Q: What does r²SCAN+rVV10 give for Ca2AsI(0001) deposited on Ba2ZrS4(101)?
A: The interface separation energy is 0.566 J m-2, the minimum atom–atom distance between film and substrate is 2.81 Å and the interface dipole potential is 0.795 eV.

Q: What does r²SCAN+rVV10 give for magnesium(0001) deposited on tantalum(110)?
A: The interface separation energy is 2.73 J m-2, the minimum atom–atom distance between film and substrate is 2.94 Å and the contact potential Vc is -1.05 eV.

Q: What does r²SCAN+rVV10 give for I4/mmm Rb2HgO2(001) on Immm CsS(101), fit 2?
A: The interface separation energy is 0.248 J m-2, the minimum atom–atom distance between film and substrate is 2.90 Å and the interface dipole potential is 0.00905 eV.

Q: What does a dielectric-dependent hybrid with spin–orbit coupling give for Sr0.5Pb0.5Ti0.75Ge0.25O3/LaAlO3 on Sr0.5Pb0.5Ti0.75Ge0.25O3(001)?
A: The hole barrier from Sr0.5Pb0.5Ti0.75Ge0.25O3 into LaAlO3 is 0.973 eV, the computed band gap Eg of Sr0.5Pb0.5Ti0.75Ge0.25O3 is 2.69 eV and the computed band gap Eg of LaAlO3 is 5.36 eV.

Task: estimate the r²SCAN+rVV10 with HSE06 band edges result for barium hydride (100)/tungsten diselenide (0001).
Answer: hole barrier from BaH2 into WSe2 -0.582 eV and electron barrier from WSe2 into BaH2 1.89 eV

Q: What does r²SCAN+rVV10 give for neodymium monoselenide (100) deposited on SrAgP(10-14), lattice match 2?
A: The minimum atom–atom distance between film and substrate is 2.89 Å and the interface dipole potential is -0.384 eV.

Q: What does derived from HSE06 and from an estimate of the branch point (r²SCAN) give for CuAu-ordered AlGaAs2?
A: The shifted charge neutrality level (CNL) above the VBM is 0.742 eV.

Q: What does r²SCAN give for PtSi on ZnSe(110)?
A: The interface energy is 1.10 J m-2.